Formula, Symmetry, System, Theory, Calculated band gap [eV], experiment
YTaO4, I-4m2, -, HSE06@PBE, 4.33, YTaO4 (phase not stated): optical gap = 5.0 eV (luminescence excitation spectrum)
MoSeTe, -, sheet, HSE, 1.87, -
Mo2TiVSi4, No. 25, -, GGA-PBE, 0.00, -
SbNbC2, -, "2D sheet, 2L, θ = 180°, Sb atop Nb", LDA, 0.00, -
Sc2GaN3, No. 71, -, GGA-PBE, 0.87, -
AgAuO, No. 67, -, HSE06@PBE, 1.63, -
NaCl-type CdTe, -, -, r²SCAN, 0.00, CdTe (phase not stated): band gap = 1.5 eV (rounded value)
NbNBr, -, sheet, PBE+D3(BJ), 0.00, -